Simulation summary

the study of doping limits (r²SCAN+rVV10, against HSE06's band edges) predicts that AgGaGeSe4 (space group I-4) has a depth of the n-type pinning level below the bottom of the conduction band of 0.60 eV and a p-type pinning energy relative to the VBM of 0.41 eV.
the study of doping limits (r²SCAN+rVV10, against HSE06's band edges) gives ZnGaAsS (space group R3m) a depth of the n-type pinning level below the bottom of the conduction band of 0.51 eV and a p-type pinning energy relative to the VBM of -0.40 eV.
the study of doping limits (r²SCAN, against HSE06's band edges) gives pyrite-type MgTe$_2$ a depth of the n-type pinning level below the bottom of the conduction band of 0.51 eV, a p-type pinning energy relative to the VBM of 0.00 eV and a lower of the n-type and p-type doping limits of 0.00 eV.
the study of doping limits (r²SCAN, against HSE06's band edges) predicts that Ag$_2$WO$_4$ (space group P-1) has a depth of the n-type pinning level below the bottom of the conduction band of 1.20 eV and a p-type pinning energy relative to the VBM of 0.99 eV.
the study of doping limits (r²SCAN, against HSE06's band edges) gives monoclinic Hg2Ge2AsP3 (space group C2) a depth of the n-type pinning level below the bottom of the conduction band of -0.46 eV and a p-type pinning energy relative to the VBM of -0.02 eV.
the study of doping limits (r²SCAN+rVV10, against HSE06's band edges) gives YSe2 (space group Immm) a depth of the n-type pinning level below the bottom of the conduction band of 0.807 eV.
the study of doping limits (r²SCAN, against HSE06's band edges) gives InAlSe3 (space group P61) a depth of the n-type pinning level below the bottom of the conduction band of 0.08 eV, a p-type pinning energy relative to the VBM of 0.52 eV and a lower of the n-type and p-type doping limits of 0.08 eV.
the study of doping limits (r²SCAN, against HSE06's band edges) predicts that TaSbO4 (space group Pnna) has a depth of the n-type pinning level below the bottom of the conduction band of 1.43 eV.